Computed values

Within r2SCAN meta-GGA, ordered Mg₀.₅Zn₀.₅Se (P3m1) (+4.5% uniaxial strain along [0001], other dimensions held) is found to have a theoretical smallest direct gap of 2.002 eV. titanite-type CaGe₂O₅ (C2/c) (-2.4% biaxial strain in the (100) plane) was studied in HSE06 hybrid DFT, where its theoretical smallest direct gap equals 5.121 eV. IrSiP (Pmn2₁) (+0.75% biaxial strain in the (010) plane) was studied in HSEsol, where its theoretical smallest direct gap equals 1.222 eV. Within r2SCAN meta-GGA, MgTiIrGa (F4̄3m) is found to have a theoretical smallest direct gap of 1.375 eV. Within ωB97X, C₄H₁₂Cl₂PtS₂ (P2₁/c) (at 1.5 GPa) is found to have a theoretical smallest direct gap of 9.296 eV. C4H9N5 (C2/c) (-0.5% biaxial strain in the (001) plane) was studied in HSE06+D3, where its theoretical smallest direct gap equals 6.987 eV, its energy relative to the unstrained cell equals 0.105 meV/atom and its mean in-plane stress, positive in tension equals -0.163 GPa. Within HSE06+D3, C₂H₆Cd (P2₁/c) (at 1 GPa) is found to have a theoretical smallest direct gap of 5.003 eV. Within evGW0@r2SCAN, CaAl₂As₂ (P6₃/mmc) is found to have a theoretical smallest direct gap of 2.143 eV. TiRu2Si (Fm-3m) was studied in HSE06 hybrid DFT, where its theoretical smallest direct gap equals 1.260 eV. GeBi₄S₇ (Cm) was studied in rev-vdW-DF2, where its theoretical smallest direct gap equals 0.746 eV. Within evGW0@r2SCAN, Y₃NbO₇ (Cmcm) (+2.4% biaxial strain in the (001) plane, other dimensions held) is found to have a theoretical smallest direct gap of 5.171 eV. Within HSE06 hybrid DFT, MgCd₃SeTe₃ (P3m1) is found to have a theoretical smallest direct gap of 1.438 eV and a median energy of the optical transitions of 5.535 eV. Within MS-B86bl, NaCaIrH₆ (P4/nmm) (-0.8% biaxial strain in the (001) plane) is found to have a theoretical smallest direct gap of 3.687 eV. MgHg₄Zn₃Se₈ (P3m1) (on the lattice of MgHg4Zn3S8) was studied in HSE06 hybrid DFT, where its theoretical smallest direct gap equals 1.184 eV. Within HSE06 hybrid DFT, HgZn₅S₅Se (P3m1) (-2.4% uniaxial strain along [0001], other dimensions held) is found to have a theoretical smallest direct gap of 2.210 eV, a median energy of the optical transitions of 7.348 eV, an energy relative to the unstrained cell of 5.530 meV/atom and a uniaxial stress, positive in tension of -3.348 GPa. Within HSE06 hybrid DFT, CsPbH (P2₁/m) is found to have a theoretical smallest direct gap of 0.766 eV.